DFT results

clean α-Al2O3(0001), surface Al atom (bonded to 3 O, and to Cl of the adsorbate; 0.3 Å above the adsorbate-free surface's top heavy atom) beside reacted SiMeCl3 (split into CH3Cl2Si (on Al and O) and Cl (on Al)), coverage 0.73 per nm² by HSE06 ΔSCF on r2SCAN+rVV10 geometries (remark: its lab check passed, but had no case like this; its calibration, in a metal, may not carry over; other products may be lower) -> core-level Al 2p3/2 binding energy (from the vacuum level of the adsorbate-free surface, calibrated to one measured line) 78.81 eV